{"formula": "Al6AsP5", "sg": "P31m", "xc": "RPBE", "mean electronic relative permittivity": 8.235}
{"formula": "Ac2O2BrCl", "sg": "P4mm, no. 99", "xc": "r2SCAN+D3(BJ)-ATM", "mean electronic relative permittivity": 3.905, "long-wavelength refractive index (mean over directions)": 1.976, "birefringence (extraordinary less ordinary index)": -0.038}
{"formula": "Mg2ZrO4", "sg": "I-42d", "xc": "DFT-PBEsol", "mean electronic relative permittivity": 3.311, "long-wavelength refractive index (mean over directions)": 1.820, "birefringence (extraordinary less ordinary index)": -0.039}
{"formula": "Na3LiF4", "sg": "Pm-3m, no. 221", "xc": "DFT (r2SCAN)", "mean electronic relative permittivity": 1.847, "long-wavelength refractive index (mean over directions)": 1.359, "birefringence (extraordinary less ordinary index)": 0.000}
{"formula": "Zn4HfSnO8", "sg": "F-43m", "xc": "DFT-PBEsol", "remark": "doubtful", "mean electronic relative permittivity": 5.067, "long-wavelength refractive index (mean over directions)": 2.251}
{"formula": "GeSiO4", "sg": "C2221, no. 20", "xc": "DFT (r2SCAN)", "mean electronic relative permittivity": 2.469, "long-wavelength refractive index (mean over directions)": 1.571}
{"formula": "YInO3 (yttrium indate)", "sg": "R32, no. 155", "xc": "DFT-PBEsol", "mean electronic relative permittivity": 4.483, "long-wavelength refractive index (mean over directions)": 2.117, "birefringence (extraordinary less ordinary index)": -0.071}
{"formula": "Li2ClF", "sg": "P4/mmm, no. 123", "xc": "DFT (LDA)", "mean electronic relative permittivity": 2.613, "long-wavelength refractive index (mean over directions)": 1.617, "birefringence (extraordinary less ordinary index)": -0.040}